Calculated properties

When CdSnP2 (cadmium tin phosphide) [#156] ([11-20] axis strained uniaxially by +1%) is calculated with PBEsol, the lattice constant a is 4.142 Å, the lattice constant c is 6.787 Å, the density is 4.787 g/cm³, the mean distance to the nearest neighbour is 2.502 Å, the shortest distance from Cd to its first shell of neighbours is 2.486 Å and the longest distance from Cd to its first shell of neighbours is 2.634 Å. As measured, unstrained CdSnP2 (chalcopyrite, I-42d) has a density of 4.86 g/cm³ (from lattice constants).
When Ni7Ag2Cu19 [#123] is calculated with PBE, the lattice constant a is 3.672 Å and the lattice constant c is 25.00 Å.
When cubic ruthenium(VIII) oxide (ε_biax = +2.4% in the (111) plane) is calculated with r2SCAN+D3(BJ), the lattice constant a is 8.440 Å, the density is 3.651 g/cm³, the mean distance to the nearest neighbour is 1.689 Å, the shortest distance from Ru to its first shell of neighbours is 1.688 Å, the longest distance from Ru to its first shell of neighbours is 1.689 Å and the strain normal to the (111) plane is -1.293 %. Measurements on unstrained RuO4 (orthorhombic) find a density of 3.29 g/cm³ (294 K).
When HfZr3O8 [P1] (-1.5% biaxial strain in the (001) plane) is calculated with PBE, the lattice constant a is 5.102 Å, the lattice constant b is 5.152 Å, the lattice constant c is 5.434 Å, the density is 6.830 g/cm³, the mean distance to the nearest neighbour is 2.069 Å and the shortest distance from Zr to its first shell of neighbours is 2.032 Å.
When Sn2GePb5 [#156] is calculated with PBEsol, the lattice constant a is 4.707 Å, the lattice constant c is 30.94 Å, the density is 7.530 g/cm³, the mean distance to the nearest neighbour is 2.848 Å, the shortest distance from Ge to its first shell of neighbours is 2.751 Å and the longest distance from Ge to its first shell of neighbours is 2.813 Å.
When SnMgS2 [#99] (P = 2 GPa) is calculated with r2SCAN+rVV10, the lattice constant a is 4.840 Å, the lattice constant c is 11.82 Å, the density is 3.725 g/cm³, the mean distance to the nearest neighbour is 2.548 Å and the mean distance from the Mg site to its 4 nearest neighbours is 2.448 Å.
We ran PBE on Ga6PAs2Sb3 [#6] ([001] axis strained uniaxially by +1.5%) and found that its lattice constant a is 5.882 Å, its lattice constant b is 4.203 Å, its lattice constant c is 12.83 Å, its density is 5.048 g/cm³, its mean distance to the nearest neighbour is 2.520 Å and its shortest distance from As to its first shell of neighbours is 2.488 Å.
When Ti4ZnPbC2 [P-6m2] (-3% uniaxial strain along [11-20]) is calculated with PBE, the lattice constant a is 3.142 Å, the lattice constant c is 13.93 Å, the density is 6.937 g/cm³, the mean distance to the nearest neighbour is 2.321 Å, the shortest distance from Ti to its first shell of neighbours is 2.105 Å and the longest distance from Ti to its first shell of neighbours is 2.148 Å.
When Hf2TiNiSi8 [#6] (ε_biax = +4.5% in the (001) plane) is calculated with PBEsol, the lattice constant a is 7.272 Å, the lattice constant b is 3.725 Å, the lattice constant c is 7.261 Å, the density is 6.150 g/cm³, the mean distance to the nearest neighbour is 2.452 Å and the shortest distance from Ni to its first shell of neighbours is 2.254 Å.
We ran PBEsol on Sc2Ni2SnTe [#160] and found that its lattice constant a is 4.281 Å, its lattice constant c is 20.97 Å, its density is 6.792 g/cm³ and its mean distance to the nearest neighbour is 2.583 Å.
When defect chalcopyrite mercury gallium selenide (ε_biax = -2% in the (001) plane) is calculated with r2SCAN, the lattice constant a is 5.695 Å, the lattice constant c is 11.09 Å, the density is 6.056 g/cm³, the mean distance to the nearest neighbour is 2.454 Å, the shortest distance from Ga to its first shell of neighbours is 2.418 Å and the longest distance from Ga to its first shell of neighbours is 2.427 Å. When unstrained HgGa2Se4 (defect chalcopyrite, I-4) is measured, a = 5.715, c = 10.78 Å (298 K) and the density is 6.18 g/cm³.
We ran PBE on ordered Sc0.5Ga0.5N [#166] and found that its lattice constant a is 3.142 Å, its lattice constant c is 14.95 Å, its density is 5.562 g/cm³, its mean distance to the nearest neighbour is 2.188 Å, its shortest distance from Sc to its first shell of neighbours is 2.226 Å and its longest distance from Sc to its first shell of neighbours is 2.226 Å.